At the ωB97M-V/SMD//B3LYP-D4 level, the aqueous cleavage of the Ge-Si bond of Ge(SiH3)3-SiH3 (a cluster model of SiGe) by HF2⁻ (3 further explicit waters, etchant at 1 mol/L, direct path with no adduct) (remark: this method missed its lab check; ωB97M-V's barriers for Ge and SiGe are far above those from measured etch rates) shows a maximum Gibbs energy rise from the reactants or any minimum to a later transition state at 25 °C of 177.6 kJ mol⁻¹, a log10 of the pseudo-first-order Eyring rate constant per bond in s⁻¹ at 25 °C and 1 mol/L etchant of -18.3 and a decimal logarithm of the second-order Eyring rate coefficient per bond in dm³ mol⁻¹ s⁻¹ at 25 °C and infinite dilution of -18.3.
According to HSE06 on r²SCAN geometries, a Zn atom (bonded to 4 O; 3.58 Å from the defect) at an O vacancy (charge 0; the missing O was bonded to 2 In and 2 Zn; nearest metals Zn at 1.7 Å, In at 1.8 Å, In at 2.5 Å, Zn at 2.6 Å and Zn at 3.5 Å) in amorphous In-Ga-Zn-O (In:Ga:Zn = 1:1:2) (remark: such values missed their lab check; a learned potential made the glass; the sign means little, as η is near 1) has a ⁶⁷Zn quadrupolar coupling constant C_Q of 20.7 MHz.
At the r²SCAN+rVV10 level, SiMe3(OH) adsorbed on bare Co(0001) (coverage 1.19 × 10¹⁴ cm⁻², molecular state) shows a surface distortion energy of 0.09 eV, an adsorbate deformation energy of 0.07 eV, an interaction energy between the distorted adsorbate and distorted surface of -1.02 eV and a non-local van der Waals contribution to the adsorption energy of -0.42 eV.
According to HSE06 on r²SCAN geometries, an O atom (bonded to 1 In and 2 Ga at 1.85 to 2.12 Å) in InGaZnO<sub>4</sub> (amorphous, low density, 4.75 g/cm³) (defect-free quenched configuration #4) (remark: such values missed their lab check; a learned potential made the glass) has a ¹⁷O C_Q of 5.72 MHz.
At the DFT (r2SCAN) level, the Cu<sub>Ni</sub> defect in orthorhombic Ni<sub>2</sub>Si [Pnma] (4c nickel site, first neighbor a silicon atom 2.29 Å away) shows a relaxation volume V<sub>rel</sub> calculated with a supercell of 192 lattice sites of 1.8 Å3, a nearest defect atom–Si distance of 2.36 Å and a QTAIM charge of the Cu defect atom of -0.11 e.
According to rev-vdW-DF2, Ru_4 supported on β-Si<sub>3</sub>N<sub>4</sub> (10-10) with 4.5 NH<sub>2</sub> per nm² and 4.5 NH per nm² (lowest-energy structure found, unreacted with the surface) (remark: the same calculation in r2SCAN+rVV10 missed its lab check; may include a change of the surface itself) has a per-atom energy with the bulk metal as zero of 3.04 eV, an average energy per atom needed to remove all atoms of the cluster from the surface to vacuum as free atoms of 4.12 eV and an energy to split into supported clusters of 2 and 2 atoms of 4.37 eV.
According to harmonic transition-state theory on optB88-vdW//rev-vdW-DF2, conversion of the ring species cyclo[C(CHCH<sub>2</sub>)CH(O)CHCHCHCH]* to cyclo[C(CHCH)CH(O)CHCHCHCH]* with release of H* onto Ru(10-15) (remark: the same calculation in rev-vdW-DF2 missed its lab check on barriers) has a log10 k<sub>fwd</sub> (s⁻¹) at 200 °C of 5.0, a log10 k<sub>fwd</sub> (s⁻¹) at 300 °C of 6.3, a log10 k<sub>fwd</sub> (s⁻¹) at 400 °C of 7.3 and a log10 of the reverse rate coefficient in s⁻¹ per surface site at 300 °C, for unit coverages of the reacting species of 5.9.
At the transition-state theory on RPBE//r²SCAN+rVV10 level, the reaction Br* + H* → HBr(g) (recombinative desorption) at two neighbouring atoms of a step's edge (Ge-Br and Ge-H) on otherwise H-terminated Si(001)-(2×1) with nonrebonded SB steps (surface supercell of 4.73 nm²) (remark: r2SCAN+rVV10 missed its lab check on barriers; a spin crossing wasn't calculated; a state with two lone dangling bonds may have a lower, spin-polarized form; the products lie above the transition state; the saddle may be that of another motion) shows a log k (base 10, s⁻¹), 400 °C of 0.0, a log k (base 10, s⁻¹), 600 °C of 3.1, a log k (base 10, s⁻¹), 800 °C of 5.0 and a log k (base 10, s⁻¹), 1000 °C of 6.3.
According to RPBE//r²SCAN+rVV10, the etch step (*Ge)2(*GeH)SiF + HF(g) + H2O(g) → (*Ge)(*GeH)SiF2 + *GeH + H2O(g) (HF breaking the Si-Ge back bond, with H2O as the proton's relay; Ge in place of three of the site's Si neighbours) on Si(100)-(2×1):H with one H on each dimer atom (cell area 1.18 nm²) (remark: r2SCAN+rVV10 missed its lab check on barriers; a higher saddle may lie on the way; the saddle covers only a later part of the step) has an activation energy from the adsorbed state of 1.14 eV and a transition-state energy vs. reactants at infinite separation of 1.11 eV.
According to optB88-vdW//r²SCAN+rVV10, the reaction HfCl4 → HfCl3* + Cl* at a full inhibitor layer of trimethoxy(phenyl)silane (bound by SiPh(OMe)3 + H* → SiC8H11O2* + CH4O; 2.5 per nm²) on amorphous HfO<sub>2</sub> with 6.7×10¹⁴ OH/cm² (supercell area of 1.19 nm²) (remark: not checked against measurements; an unconfirmed saddle; one patch of a glass that a learned potential made) has an E<sub>TS</sub> − E(separated reactants) of 0.95 eV, an activation barrier from the adsorbed state of 1.92 eV and a ΔE<sub>TS</sub> = E<sub>TS</sub>(with inhibitor) − E<sub>TS</sub>(without inhibitor), best site on each surface of 2.95 eV.
According to r²SCAN with HSE06 band edges, the C<sub>i</sub> defect in orthorhombic HfZrO<sub>4</sub> [Cmmm] (remark: a lower state may be missing) has a zero-phonon line for hole capture in charge state 0 of 2.85 eV, a relaxation energy for hole capture in charge state 0 of 1.28 eV and a spectral width of the emission at room temperature (h⁺ capture, initial q = 0) of 0.78 eV.
According to ωB97M-V//ωB97X-D3(BJ), the gas-phase EI fragmentation WI<sub>6</sub> + e⁻ → [WI<sub>5</sub>]⁺ + I + 2e⁻ (remark: not checked against measurements; a ground state's spin is unsure; the neutral has a lower form) has a thermochemical onset at 0 K of 8.40 eV.
According to ωB97X-D3(BJ), the transition state of the gas-phase ligand exchange Ir(acac)(CO)2 + AlH3 → IrH(CO)2 + AlH2(acac) (singlet path, step 2 of 2; acac: acetylacetonate) has an imaginary frequency ν‡ (absolute value) of 79 cm^-1, an internuclear distance R(Ir–Al) of the additional bond between the two reactant fragments of 2.57 Å, an Ir-Al MBO (additional reactant–reactant bond) of 0.52 and a sum of Hirshfeld atomic charges Σq over the fragment from reactant 1 of 0.12 e.
At the r²SCAN+rVV10 level, octafluorocyclobutane adsorbed on bare anatase TiO2(101) (coverage 0.86 × 10¹⁴ cm⁻², molecular state) shows a shortest F(adsorbate)-Ti(surface) bond length of 2.44 Å and a largest Δd(C-F) on adsorption of 0.020 Å.
At the B2GP-PLYP-D3(BJ)//ωB97X-D3(BJ) level, the gas-phase dissociation GeMe3(dmae) → GeMe3 + dmae (dmae: 2-dimethylaminoethoxo) (remark: not checked against measurements) shows a 0 K bond dissociation energy of 4.14 eV.
According to ωB97M-V//ωB97X-D3(BJ), the gas-phase dissociative electron attachment e⁻ + Hf(NMe2)4 → Hf(NMe2)3 + NMe2⁻ (remark: not checked against measurements) has a thermochemical onset at 0 K of 3.69 eV.